Calculated properties

With Boltzmann equation in r²SCAN+U, we obtain for Sm2NiPtO6 (P21/c) (remark: without scattering by spins) a ratio of maximum to minimum directional lattice thermal conductivity at room temperature from the Boltzmann transport equation with r2SCAN+U of 1.18, a smallest principal value of the lattice thermal conductivity tensor at room temperature from the Boltzmann transport equation with r²SCAN+U of 5.41 W/m-K, an average lattice thermal conductivity at room temperature from the Boltzmann transport equation with r2SCAN+U of 5.91 W/m-K and a r2SCAN+U direction-averaged lattice thermal conductivity κL for 50 nm grains at room temperature of 3.1 W/m-K.
Calculations on FeVMoO₇ (P-1, No. 2) with Boltzmann equation in r²SCAN+U (remark: without scattering by spins) yield a ratio of maximum to minimum directional lattice thermal conductivity at room temperature from the Boltzmann transport equation with r2SCAN+U of 1.73, a smallest principal value of the lattice thermal conductivity tensor at room temperature from the Boltzmann transport equation with r²SCAN+U of 1.12 W/m-K and an isotropically averaged lattice contribution to the thermal conductivity at room temperature (DFT+U, r2SCAN functional) of 1.51 W/m-K.
Calculations on Cu₂NiSiO₅ (C2/m, No. 12) with Boltzmann equation in r²SCAN+U (remark: without scattering by spins) yield a ratio of maximum to minimum directional lattice thermal conductivity at room temperature from the Boltzmann transport equation with r2SCAN+U of 2.50, a smallest principal value of the lattice thermal conductivity tensor at room temperature from the Boltzmann transport equation with r²SCAN+U of 4.40 W/m-K and an average lattice thermal conductivity at room temperature from the Boltzmann transport equation with r2SCAN+U of 7.07 W/m-K.
Calculations on MgCoTi(PO₄)₃ (R3c, No. 161) with Boltzmann equation in r²SCAN+U (remark: without scattering by spins) yield a ratio of maximum to minimum directional lattice thermal conductivity at room temperature from the Boltzmann transport equation with r2SCAN+U of 1.18, a smallest principal value of the lattice thermal conductivity tensor at room temperature from the Boltzmann transport equation with r²SCAN+U of 2.69 W/m-K and an isotropically averaged lattice contribution to the thermal conductivity at room temperature (DFT+U, r2SCAN functional) of 3.01 W/m-K.
Calculations on MgCrV(PO₄)₂(OH)₂ (P-1, No. 2) with Boltzmann equation in r²SCAN+U (remark: without scattering by spins) yield a ratio of maximum to minimum directional lattice thermal conductivity at room temperature from the Boltzmann transport equation with r2SCAN+U of 1.61, a smallest principal value of the lattice thermal conductivity tensor at room temperature from the Boltzmann transport equation with r²SCAN+U of 8.32 W/m-K, an average lattice thermal conductivity at room temperature from the Boltzmann transport equation with r2SCAN+U of 11.23 W/m-K and a r2SCAN+U direction-averaged lattice thermal conductivity κL for 50 nm grains at room temperature of 6.3 W/m-K.
Calculations on Fe₂O(PO₄) (C2/c, No. 15) with Boltzmann equation in r²SCAN+U (remark: without scattering by spins) yield a ratio of maximum to minimum directional lattice thermal conductivity at room temperature from the Boltzmann transport equation with r2SCAN+U of 1.45, a smallest principal value of the lattice thermal conductivity tensor at room temperature from the Boltzmann transport equation with r²SCAN+U of 3.37 W/m-K and an isotropically averaged lattice contribution to the thermal conductivity at room temperature (DFT+U, r2SCAN functional) of 4.28 W/m-K.
With Boltzmann equation in r²SCAN+U, we obtain for Ba₂SrY₂Cu₂PtO₁₀ (C2/m, No. 12) (remark: without scattering by spins) a ratio of maximum to minimum directional lattice thermal conductivity at room temperature from the Boltzmann transport equation with r2SCAN+U of 1.53, a smallest principal value of the lattice thermal conductivity tensor at room temperature from the Boltzmann transport equation with r²SCAN+U of 2.93 W/m-K and an isotropically averaged lattice contribution to the thermal conductivity at room temperature (DFT+U, r2SCAN functional) of 3.87 W/m-K.
Calculations on SrZnCr(PO4)2 (P-1) with Boltzmann equation in r²SCAN+U (remark: without scattering by spins) yield a ratio of maximum to minimum directional lattice thermal conductivity at room temperature from the Boltzmann transport equation with r2SCAN+U of 1.65, a smallest principal value of the lattice thermal conductivity tensor at room temperature from the Boltzmann transport equation with r²SCAN+U of 1.39 W/m-K and an isotropically averaged lattice contribution to the thermal conductivity at room temperature (DFT+U, r2SCAN functional) of 1.90 W/m-K.